complex of one oxygen vacancy and 2 hydrogen atoms near the a-La$_2$O$_3$/a-HfO$_2$ interface, 0.5 Å into the a-HfO$_2$ from interface 1 by HISS (remark: one site in one model; a metastable level in HSE06; its depth differs with its charge; the same calculation in HSE06 missed its lab check) -> defect level (+1/0) above E$_V$ of a-La$_2$O$_3$ 2.45 eV
Si$_{0.5}$Ge$_{0.5}$(100)-(2×1):H (one H per dimer atom), etch step (*GeH)(*Si)2SiH + H(g) → (*Si)2SiH2 + *GeH• (H• breaking the Si-Ge dimer bond, from the Si side), at a site with one Si that starts bonded to H at 1.49, Si at 2.35, Si at 2.36 and Ge at 2.46 Å, whose 2.46 Å bond breaks, 1.22 nm² cell by r2SCAN+rVV10 (remark: not checked against measurements; one random arrangement of the alloy) -> product energy relative to the separated reactants -1.49 eV
gas-phase dissociative ionization e⁻ + FeCpMe(CO)2 → FeCp(CO)2 + CH3⁺ + 2 e⁻ by ωB97M-V//ωB97X-D3(BJ) (remark: not checked against measurements) -> thermodynamic energy threshold E$_{thr}$ at 0 K 11.55 eV
vapor-phase ligand metathesis of TiH$_2$F$_2$ with SiH$_4$ giving TiH$_3$F and SiH$_3$F by CCSD(T)//ωB97X-D3(BJ) (remark: not checked against measurements) -> molar reaction enthalpy Δ$_r$H at T = 298 K 109.5 kJ mol⁻¹
NiAl (Pm$\bar{3}$m, no. 221), vacancy-mediated Cr diffusion, on the Ni sublattice, in a pair with one Ni vacancy by PBEsol on r2SCAN geometries (remark: not checked against measurements) -> impurity–vacancy binding energy (positive if attractive) 0.10 eV
corundum (Al$_2$O$_3$), pair made of F substituting for O and Zr substituting for Al ($\mathrm{F_{O}}$–$\mathrm{Zr_{Al}}$), charge +1, spin 1/2, about C1 symmetry, nucleus: F with 2 Al at 1.79 to 1.98 Å and 1 Zr at 2.12 Å, part of the defect, 2.12 Å from the atom with the most spin by r2SCAN on HSE06 geometries -> N↑ − N↓ in the atom's Voronoi cell 0.079 electrons
wet-chemical Si-Ge bond oxidation in SiGe (SiH$_3$-GeH$_3$ cluster) by aqueous H$_2$O$_2$ containing HF, +3 explicit H2O, [preassociated etchant] = 1 M, stepwise oxidation by ωB97M-V/SMD//B3LYP-D4 (remark: this method missed its lab check; ωB97M-V's barriers for Ge and SiGe are far above those from measured etch rates) -> ΔG‡ component at 25 °C from the electronic energy in vacuum 118.5 kJ mol⁻¹, continuum solvation contribution to the Gibbs energy of activation at 25 °C -31.8 kJ mol⁻¹, zero-point correction to the Gibbs free energy barrier at 25 °C -3.7 kJ mol⁻¹, thermal enthalpy contribution to ΔG‡ at 25 °C 0.1 kJ mol⁻¹, entropic contribution (−TΔS‡) to the Gibbs free energy of activation at 25 °C 47.5 kJ mol⁻¹
ZrB$_2$ (P6/mmm, no. 191), vacancy-mediated Mg diffusion, on the Zr sublattice, in a pair with one Zr vacancy by RPBE on r2SCAN geometries (remark: not checked against measurements; may not be converged with the cell's size) -> impurity–vacancy binding energy (positive if attractive) -0.28 eV
O-site N with added H close to the a-HfO$_2$/a-In$_2$O$_3$ interface, 2.3 Å into the a-In$_2$O$_3$ from interface 1 by HSE06 hybrid DFT (remark: one site in one model; the passivant doesn't stay bonded at the defect) -> net spin magnetic moment in charge state +3 1 μB, maximum Hirshfeld spin moment on a single atom (N), charge state +3 0.54 μB
conversion of H$_2$O* + O* into 2 OH* on the Rh(100) slab by harmonic transition-state theory on r2SCAN+rVV10//rev-vdW-DF2 (remark: the same calculation in rev-vdW-DF2 missed its lab check on barriers; the saddle is mainly another motion than the bond's breaking) -> lg(k$_f$/s⁻¹) at 200 °C, site-normalised, unit coverages 11.3, lg(k$_f$/s⁻¹) at 300 °C, site-normalised, unit coverages 11.2, lg(k$_f$/s⁻¹) at 400 °C, site-normalised, unit coverages 11.0
PtAl (P2$_1$3, no. 198), free-standing (100) slab, 0.73 nm thick,, 6-atomic-layer slab, both sides Al/Pt-terminated and cleaved 0.92 Å above the next Al/Pt plane, top side covered by an ordered Cl overlayer (4.2 atoms nm⁻²), at 300 K, current parallel to the less conductive in-plane <100> axis by PBEsol + non-self-consistent spin-orbit coupling on rescaled r2SCAN geometries (remark: not checked against measurements) -> ballistic conductance per unit width at E − E$_F$ = -0.2 eV 3.56 G₀/nm, ballistic conductance per unit width at E − E$_F$ = -0.1 eV 3.11 G₀/nm, ballistic conductance per unit width at E − E$_F$ = +0.1 eV 3.45 G₀/nm, ballistic conductance per unit width at E − E$_F$ = +0.2 eV 3.61 G₀/nm
aluminum vacancy near the Al$_2$O$_3$/Al$_{0.25}$Ga$_{0.75}$N(0001) interface, 4.1 Å deep in Al$_{0.25}$Ga$_{0.75}$N from interface 2, the N-polar (000$\bar{1}$) face of Al$_{0.25}$Ga$_{0.75}$N in contact with Al$_2$O$_3$, 4-fold N coordinated by HISS (remark: one site in one model; a broken-symmetry spin state; the same calculation in HSE06 missed its lab check) -> effective Hubbard correlation energy U of the defect at charge 0 0.46 eV
HfZrO4 (Pc), C on O's site next to N on O's site, polar orthorhombic phase, Hf and Zr in alternate (001) planes, charge +3, at a 4-fold site of O and a 3-fold site of O, C1 symmetry, local vibrational mode: the highest of 3, shared by the defect's C and N by r2SCAN meta-GGA (remark: its lab check passed, but had no case like this; the structure may be metastable in r2SCAN) -> harmonic ¹⁴N → ¹⁵N isotope shift for the defect N atom -21.3 1/cm, ¹²C→¹³C isotope shift of the harmonic frequency for the defect's C atom -30.0 1/cm
zircon (ZrSiO$_4$), pair made of F substituting for O and an O-site vacancy ($\mathrm{F_{O}}$–$\mathrm{V_{O}}$), charge 0, spin 1/2, about Cs symmetry, nucleus: Zr with 7 O at 2.10 to 2.29 Å, 3.01 Å from the atom with the most spin by PBEsol on HSE06 geometries (remark: this charge is never the stable one) -> N↑ − N↓ in the atom's Voronoi cell 0.081 electrons
gaseous MoH(CH2CHCHCH2)2(CH3) by ωB97X-D3(BJ) -> permanent dipole moment 0.85 D
hydroxylated (101) face of α-cristobalite SiO$_2$ with 4.9 OH nm⁻² present as single silanols, gain peak (mostly the O-H stretch of OH bonded to Hf and Si) in the infrared difference spectrum (after less before, reacting groups only, field normal to the surface, 20 cm-1 line width) of the step Hf-O-H* + GaMe3 → Hf-O-GaMe2* + CH4 (earlier: HfCl4 binds at O-H and loses Cl as HCl, then H2O replaces the grafted group's Cl with OH, releasing HCl (three times)), cell area 1.6 nm² by r2SCAN+rVV10 (remark: such values missed their lab check in r2SCAN+rVV10; the product may have lower forms) -> harmonic vibrational wavenumber ν̃ 3647 1/cm
TiN(100) after 1.4 per nm² N-to-2 O replacements on the bare surface, recoil ejection of TiO2 from the surface, kick along the outward normal to the entire TiO$_2$ group with the ligands it shares with neighbours, 4 Ti–N and 4 O–Ti surface bonds, Ti 1.65 Å beneath the top atom, cell area 0.71 nm², 0 K by PBEsol on r2SCAN geometries (remark: not checked against measurements) -> energy cost of removing a neutral TiO$_2$ group with both fragment and surface held rigid 11.71 eV
β-Si$_3$N$_4$ (0001) surface without adsorbates, Si atom (bonded to 2 H and 2 N, and to N of the surface) of intact adsorbed SiH2(NHtBu)2, θ = 0.67 nm⁻² by HSE06 ΔSCF on r2SCAN+rVV10 geometries (remark: not checked against measurements; the surface is metastable, as it has a lower form; partly dissociated, with a bond stretched by over 18%; at best metastable, as a reacted form is lower) -> core-level Si 2p3/2 binding-energy shift (relative to Si bonded to 2 H and 2 N in gaseous SiH2(NHtBu)2) 0.44 eV
Rh interstitial in a-TeO$_2$, defect charge +1, E$_F$ at mid-gap, mean over cells (lowest-energy site in each) by DD-PBE0 on r2SCAN geometries (remark: not checked against measurements; a learned potential made the glass) -> insertion energy relative to an isolated Rh atom -3.89 eV
the transition state of the gas-phase protolysis SiH3OCH3 + H2 → SiH4 + CH3OH, singlet path by ωB97X-D3(BJ) -> absolute frequency of the imaginary mode 1228 1/cm, Si–H distance for the extra bond between the two reactants 1.94 angstrom, Mayer bond order of the extra silicon–hydrogen bond connecting the two reactant fragments 0.16, q$_{Hirshfeld}$ (first reactant fragment) 0.00 e
first transition state in aqueous cleavage of the Si-N bond of Si(NHSiH$_3$)$_2$(NH$_2$)-NHSiH$_3$ (cluster model of silicon nitride) by HF with HCl, 3 further explicit waters, etchant at 1 mol/L, its parts already together, associative path; at this point: Si-F forms and H transfer by B3LYP-D4/C-PCM -> silicon–nitrogen separation along the bond to the leaving group 1.711 angstrom, imaginary-mode frequency ν$_i$ (magnitude) 106 1/cm, d(Si–F) of the forming bond 2.424 angstrom, angle of the bond being formed to the leaving-group bond 78 °
In$_2$O$_3$ (Ia-3) doped with manganese to 9.5×10²⁰ cm⁻³ (3.12% of the indium sites), uncharged dopants in a regular array, each next to 6 oxygen atoms, r2SCAN lattice as before doping, point symmetry 2 at the dopant, SOC ignored by TASK on r2SCAN geometries (remark: not checked against measurements; another form is close in energy, and other methods may prefer it; one dopant per cell can't show mixed charge states) -> no. of free carriers per dopant (host conduction or valence band) 0.00
uncovered (111) face of aluminum, C atom (in C5H5; bonded to H and 2 C; one of 4 alike) of the adsorbed product of the step RuCp2 → Ru(C5H5)* + C5H5*, θ = 0.91 nm⁻² by r2SCAN+rVV10 (remark: the product may have lower forms) -> d(C–H) 1.08 angstrom, min. C-C bond distance 1.40 angstrom, C-C bond length (max) 1.43 angstrom, z − z(top heavy atom of the adsorbate-free surface) 2.7 angstrom
Ar segregated at the Σ5 (310)[001] symmetric tilt grain boundary in fcc Cu, solute coverage of one atom per 0.81 nm² by r2SCAN meta-GGA (remark: not checked against measurements) -> E$_{seg}$^FS (substitutional site in bulk Cu → as-cleaved surface site, negative = bound) -5.50 eV